Simulation summary

| Compound | Space group | Case | Method | Remark | Result |
|---|---|---|---|---|---|
| Al$_2$TiW$_5$ | No. 115 | - | PET-OMAD-S (machine-learned potential) | - | formation energy from the elements -0.10 eV per atom |
| PdTiGeSi | No. 31 | - | HSE12 | - | volume per atom 15.9 Å³ per atom |
| AuAg2Zn | P4/mmm | - | revTPSS | - | density of electronic states g(E) within roughly 0.2 eV on either side of the Fermi level 0.283 states/eV per atom; ⟨v$_F$⟩ 11.34 10⁵ m/s |
| AgW$_3$ | No. 221 | - | MS0 | - | formation energy from the elements 0.51 eV per atom |
| Al$_2$In$_5$P$_4$As$_3$ | No. 160 | - | HSE06 | - | lowest optical phonon frequency at Γ (imaginary shown as negative) 31.17 cm^-1 |
| AuLi$_2$H$_5$ | No. 107 | - | PET-OMat-S (machine-learned potential) | - | volume per atom 9.8 Å³ per atom |
| AgAl7 | P-1 | - | TM | - | computed E$_g$ 0.00 eV |
| Zn$_3$RuFe$_2$ | No. 123 | - | SevenNet-l3i5 (machine-learned potential) | doubtful: it relaxed to a cell whose proportions differ from the given one's by over 8% | elastic tensor component C$_{11}$ 157.1 GPa; elastic tensor component C$_{12}$ 189.1 GPa; elastic tensor component C$_{13}$ 141.7 GPa; elastic tensor component C$_{33}$ 329.4 GPa; elastic tensor component C$_{44}$ 71.72 GPa |
| CdZr$_2$ | No. 194 | - | HSE06 | - | formation energy from the elements 0.02 eV per atom |
| MgHg2S3 | Cc | - | PET-OMat-S (machine-learned potential) | - | lowest optical phonon frequency at Γ (imaginary shown as negative) 25.61 cm^-1 |
| CdNi$_6$Ta | No. 123 | - | LDA | - | formation energy from the elements -0.21 eV per atom |
| TaZr2CN2 | I4mm | - | r2SCAN | - | (ρλ)_c 24.32 10⁻¹⁶ Ω m² |
| Zr$_2$Hf$_4$Mg$_3$ | No. 2 | at 2 GPa | HSE06 | - | density of electronic states g(E) within roughly 0.2 eV on either side of the Fermi level 0.387 states/eV per atom |
| Ga7AlS8 | P3m1 | - | HSE06+D3(BJ) | - | computed lowest direct band-gap energy E$_{dir}$ 2.788 eV; orientationally averaged effective hole mass (harmonic average) 0.507 m_0 |
| BiHf$_3$ | No. 223 | - | HSE06 | doubtful: it includes the strain energy of another functional's geometry | formation energy from the elements -0.05 eV per atom |
| Mg$_2$SrH$_6$ | No. 123 | at 4 GPa | DD-r²SCANH | - | computed lowest direct band-gap energy E$_{dir}$ 4.964 eV |
| BaPtAlIn | Cm | - | PET-OMat-S (machine-learned potential) | - | frequency of the highest optical mode at Γ in the computed cell 280.8 cm^-1 |
| Cd5SSeTe3 | R3m | - | PBEsol | - | lowest optical phonon frequency at Γ (imaginary shown as negative) 20.66 cm^-1 |
| Cu$_3$NiMg$_2$ | No. 166 | - | LDA | - | volume per atom 13.1 Å³ per atom |
| GaAlCdSe$_2$Te$_2$ | No. 5 | - | r2SCAN | - | m$_e$* 0.19 m_0 |
| Pb4S2SeTe | P4mm | +4.5% uniaxial strain along [100], other dimensions held | PBEsol | - | strain energy per atom 14.72 meV per atom; uniaxial stress (tension positive) 3.519 GPa |
| Al$_5$ZrTaTi | No. 123 | - | HSE06 | - | density of electronic states g(E) within roughly 0.2 eV on either side of the Fermi level 0.350 states/eV per atom; Voigt–Reuss–Hill shear modulus 83.73 GPa; Hill Young's modulus E$_H$ 204.6 GPa; elastic tensor component C$_{11}$ 196.0 GPa; elastic tensor component C$_{12}$ 115.1 GPa; elastic tensor component C$_{13}$ 61.64 GPa |
| MoWTaN$_3$ | No. 146 | - | PBEsol | - | density of electronic states g(E) within roughly 0.2 eV on either side of the Fermi level 0.477 states/eV per atom; Voigt–Reuss–Hill shear modulus 202.6 GPa; Hill Young's modulus E$_H$ 516.2 GPa; elastic tensor component C$_{11}$ 656.5 GPa; elastic tensor component C$_{12}$ 199.6 GPa; elastic tensor component C$_{13}$ 237.2 GPa |
| CdHg$_3$S$_2$Se$_2$ | No. 35 | - | PET-OMAD-S (machine-learned potential) | - | bulk modulus 54 GPa |